| Compound | Symmetry | Method | Result |
|---|---|---|---|
| Br<sub>6</sub>InLiSn<sub>2</sub> | R3, no. 146 | r²SCAN+rVV10 | theoretical smallest direct gap 2.00 eV; theoretical band gap including spin-orbit coupling 1.87 eV |
| InLa<sub>3</sub>Te<sub>6</sub> | Cmc2<sub>1</sub>, no. 36 | hybrid DFT (HSE06) | theoretical smallest direct gap 1.70 eV; theoretical band gap including spin-orbit coupling 1.35 eV; theoretical min. direct gap (incl. SOC) 1.51 eV |
| Na<sub>3</sub>PaS<sub>6</sub>Sn<sub>2</sub> | C2/m, no. 12 | hybrid DFT (HSE06) | theoretical smallest direct gap 2.08 eV; theoretical band gap including spin-orbit coupling 1.89 eV; theoretical min. direct gap (incl. SOC) 1.96 eV |
| C6H4BClF3NO2 | C2/c | r²SCAN+rVV10 | theoretical smallest direct gap 4.11 eV |